Simulation summary

Calculations on SrLaPt8B2 (strontium lanthanum platinum boride) in P6/mmm with r2SCAN yield a bare plasma frequency ω_pl of 3.75 eV, a Fermi velocity v_F (rms) of 5.57 ×10⁵ m/s, a ρ_0λ product of 21.8 ×10⁻¹⁶ Ω m², a min. plasma freq. of 2.85 eV, a maximum plasma frequency of 5.10 eV and a best-axis ρλ of 13.0 ×10⁻¹⁶ Ω m².
Calculations on NbVCAs in P63mc with r2SCAN yield a bare plasma frequency ω_pl of 4.49 eV, a Fermi velocity v_F (rms) of 4.78 ×10⁵ m/s, a ρ_0λ product of 12.1 ×10⁻¹⁶ Ω m², a min. plasma freq. of 4.09 eV, a maximum plasma frequency of 5.19 eV and a best-axis ρλ of 9.50 ×10⁻¹⁶ Ω m².